Formula & System & Method & Remark & Electronic adsorption energy ΔE_ads, exothermic negative [eV] \\
\hline
AsH3 on an initially clean (10-10) surface of AlN & non-dissociative adsorption, θ = 1.08 nm⁻² & ωB97M-V//r2SCAN+rVV10 & not checked against measurements; at best metastable, as a reacted form is lower in r2SCAN+rVV10 & -0.94 \\